DFT results

crystal	case	method	remark	zinc-67 quadrupolar coupling C_Q [MHz]
a-InGaZnO₄ model prepared by cooling at 3 K/ps	Zn atom (bonded to 5 O at 2.00 to 2.12 Å), pristine, quenched model 1	LAK on r²SCAN geometries	such values missed their lab check; a learned potential made the glass; the sign means little, as η is near 1	-14.3
non-crystalline In–Ga–Zn oxide with [In]:[Ga]:[Zn] = 1:3:6	Zn atom (bonded to 4 O; 2.51 Å from the defect) at interstitial H (charge +1; as a hydroxyl; nearest metals Zn at 2.5 Å, Zn at 2.5 Å, In at 2.7 Å, Ga at 2.9 Å and Zn at 3.0 Å)	HSE06 on r²SCAN geometries	such values missed their lab check; a learned potential made the glass; the structure isn't a minimum in HSE06	31.2